Calculations on orthorhombic Li8SnPbO8 in Amm2 with r2SCAN yield a hole eff. mass (directional harmonic avg.) of 1.611 m₀.

Calculations on trigonal RaMgSbH in P3m1 with PBEsol yield a hole eff. mass (directional harmonic avg.) of 0.592 m₀, a G_VRH of 24.30 GPa, a Young's modulus E in the Hill approximation of 59.35 GPa, a C11 of 85.83 GPa and a C12 of 28.86 GPa.

Calculations on monoclinic GaAl2BN4 in P2/m with SCAN yield a hole eff. mass (directional harmonic avg.) of 0.623 m₀.

With rev-vdW-DF2, we obtain for C4H20B4Br2N2O6 in P-1 (at 3 GPa) (remark: doubtful) a hole eff. mass (directional harmonic avg.) of 3.982 m₀.